First-principles data

ilmenite-type MgSnO₃ in R3̄ by DFT-HSE06 (remark: or more) → least vertical distance from the electrons' band to the next, near its edge, in HSE06 3 eV
tetragonal SnGeO₄ in I4₁md by DFT-HSE06 (remark: or more) → least vertical distance from the electrons' band to the next, near its edge, in HSE06 3 eV